[PBEsol] monoclinic Cd3HgSTe3 (space group Pm), +1% biaxial strain in the (100) plane, other dimensions held: energy difference ΔE with respect to the unstrained lattice = 1.655 meV/atom, avg. in-plane stress (+ = tension) = 0.955 GPa
[SevenNet-l3i5+D3(BJ) (machine-learned potential)] monoclinic SrAl6HfO12 (space group C2), -1.5% biaxial strain in the (001) plane: energy difference ΔE with respect to the unstrained lattice = 2.368 meV/atom, avg. in-plane stress (+ = tension) = -2.240 GPa
[PBE] orthorhombic Na3HfF8 (space group Cmcm), -4.5% biaxial strain in the (010) plane, other dimensions held: energy difference ΔE with respect to the unstrained lattice = 18.29 meV/atom, avg. in-plane stress (+ = tension) = -3.912 GPa
[PBE] W2SSe3, sheet, +1% biaxial strain in its plane: energy difference ΔE with respect to the unstrained lattice = 2.697 meV/atom, mean normal membrane stress (tension positive) = 1.447 N/m
[rev-vdW-DF2] orthorhombic PbBr2 (space group Pnma), +1% uniaxial strain along [100]: energy difference ΔE with respect to the unstrained lattice = 0.217 meV/atom, uniaxial tensile stress (negative in compression) = 0.204 GPa
[PET-OMAD-S (machine-learned potential)] hexagonal Ga3V3N8 (space group P-6), +2% biaxial strain in the (0001) plane, other dimensions held: energy difference ΔE with respect to the unstrained lattice = 10.60 meV/atom, avg. in-plane stress (+ = tension) = 6.400 GPa
[MACE-MPA-0 (machine-learned potential)] SrAgNiAs2 (space group I-4m2), -1% biaxial strain in the (001) plane: energy difference ΔE with respect to the unstrained lattice = 1.097 meV/atom, avg. in-plane stress (+ = tension) = -0.886 GPa
[PET-OMat-S (machine-learned potential)] MgCr4O8 (space group F-43m), +0.5% biaxial strain in the (001) plane: energy difference ΔE with respect to the unstrained lattice = 0.221 meV/atom, avg. in-plane stress (+ = tension) = 0.633 GPa
[MACE-MPA-0+D3(BJ) (machine-learned potential)] WSe3 (space group P-421m), -1.6% biaxial strain in the (001) plane (remark: doubtful: it relaxed to a cell whose proportions differ from the given one's by over 8%): energy difference ΔE with respect to the unstrained lattice = 1.663 meV/atom, avg. in-plane stress (+ = tension) = -0.591 GPa
[SevenNet-0 (machine-learned potential)] Ir2PtNiSi4 (space group Pm), +4.5% uniaxial strain along [001]: energy difference ΔE with respect to the unstrained lattice = 7.802 meV/atom, uniaxial tensile stress (negative in compression) = 4.439 GPa
[PET-MAD-S 1.6 (machine-learned potential)] monoclinic Co2PdNiGe4 (space group Pm), +1.5% biaxial strain in the (001) plane: energy difference ΔE with respect to the unstrained lattice = 6.644 meV/atom, avg. in-plane stress (+ = tension) = 2.717 GPa
[PET-OMAD-S (machine-learned potential)] rhombohedral Ba2LaTaO6 (space group R-3), -2.25% uniaxial strain along [0001]: energy difference ΔE with respect to the unstrained lattice = 3.291 meV/atom, uniaxial tensile stress (negative in compression) = -2.992 GPa
[PBEsol] orthorhombic Ag3Cu3Sn2 (space group Amm2), +1.6% biaxial strain in the (001) plane (remark: doubtful): energy difference ΔE with respect to the unstrained lattice = 3.101 meV/atom
[EAM (force field)] tetragonal Fe2PdNi (space group P4/mmm), -1.5% biaxial strain in the (001) plane: energy difference ΔE with respect to the unstrained lattice = 2.242 meV/atom, avg. in-plane stress (+ = tension) = -2.020 GPa
[LDA] Ti3Al (space group P63/mmc), +1% uniaxial strain along [0001]: energy difference ΔE with respect to the unstrained lattice = 1.042 meV/atom, uniaxial tensile stress (negative in compression) = 2.249 GPa
[GFN1-xTB (tight binding)] Mo3WS8, 2D form, +3.2% biaxial strain in its plane: energy difference ΔE with respect to the unstrained lattice = 21.40 meV/atom, mean normal membrane stress (tension positive) = 3.290 N/m
[MEAM (force field)] B2 CuPd (space group Pm-3m), +1% biaxial strain in the (001) plane: energy difference ΔE with respect to the unstrained lattice = 0.346 meV/atom, avg. in-plane stress (+ = tension) = 0.468 GPa
[PET-OMat-S (machine-learned potential)] monoclinic La3YO6 (space group Cm), +2% biaxial strain in the (001) plane, other dimensions held: energy difference ΔE with respect to the unstrained lattice = 10.88 meV/atom, avg. in-plane stress (+ = tension) = 5.192 GPa
[PET-OMat-S+D3(BJ) (machine-learned potential)] orthorhombic Cs2MnS2 (space group Ibam), +2% uniaxial strain along [001], other dimensions held: energy difference ΔE with respect to the unstrained lattice = 1.823 meV/atom, uniaxial tensile stress (negative in compression) = 0.880 GPa
[PBE] SnGeSe4, sheet, -2.4% biaxial strain in its plane: energy difference ΔE with respect to the unstrained lattice = 13.15 meV/atom, mean normal membrane stress (tension positive) = -2.241 N/m
[SevenNet-l3i5 (machine-learned potential)] In3GaP4 (space group P-43m), -2.4% biaxial strain in the (111) plane: energy difference ΔE with respect to the unstrained lattice = 12.03 meV/atom, avg. in-plane stress (+ = tension) = -3.238 GPa
[AM05] trigonal Ba3SrTa2O9 (space group P-3m1), +2% biaxial strain in the (11-20) plane: energy difference ΔE with respect to the unstrained lattice = 6.639 meV/atom, avg. in-plane stress (+ = tension) = 3.237 GPa
[LDA] monoclinic RuCoNi2Si8 (space group P2/m), -2% biaxial strain in the (001) plane (remark: doubtful): energy difference ΔE with respect to the unstrained lattice = 10.33 meV/atom
[PBE] TaVN2 (space group P-6), +0.75% uniaxial strain along [0001]: energy difference ΔE with respect to the unstrained lattice = 0.947 meV/atom, uniaxial tensile stress (negative in compression) = 4.261 GPa
[PET-MAD-S 1.6 (machine-learned potential)] tetragonal BaSrZr2O6 (space group P4/mmm), +3% biaxial strain in the (001) plane, other dimensions held: energy difference ΔE with respect to the unstrained lattice = 29.04 meV/atom, avg. in-plane stress (+ = tension) = 9.863 GPa
[PBEsol] trigonal GaAl2As3 (space group P3m1), +2% biaxial strain in the (11-20) plane: energy difference ΔE with respect to the unstrained lattice = 8.265 meV/atom, avg. in-plane stress (+ = tension) = 2.861 GPa
[EAM (force field)] cubic TiMo6Al (space group Pm-3), -3% uniaxial strain along [111]: energy difference ΔE with respect to the unstrained lattice = 10.74 meV/atom, uniaxial tensile stress (negative in compression) = -6.797 GPa
[PBE+D3] trigonal In3P2As (space group P3m1), +2% biaxial strain in the (0001) plane, other dimensions held: energy difference ΔE with respect to the unstrained lattice = 8.863 meV/atom, avg. in-plane stress (+ = tension) = 2.527 GPa
[SevenNet-l3i5 (machine-learned potential)] rutile TiO2 (space group P42/mnm), -0.75% biaxial strain in the (001) plane: energy difference ΔE with respect to the unstrained lattice = 1.214 meV/atom, avg. in-plane stress (+ = tension) = -2.445 GPa
[PET-OMat-S (machine-learned potential)] W6Mo (space group Fmmm), -0.75% uniaxial strain along [010]: energy difference ΔE with respect to the unstrained lattice = 1.037 meV/atom, uniaxial tensile stress (negative in compression) = -2.708 GPa
[LDA] Sb4Se3SI4 (space group Pm), +1% uniaxial strain along [100] (remark: doubtful: it includes the strain energy of another functional's geometry): energy difference ΔE with respect to the unstrained lattice = 0.907 meV/atom
[PBE] Al4P2AsSb (space group Pmm2), +3% uniaxial strain along [001], other dimensions held: energy difference ΔE with respect to the unstrained lattice = 6.824 meV/atom, uniaxial tensile stress (negative in compression) = 3.054 GPa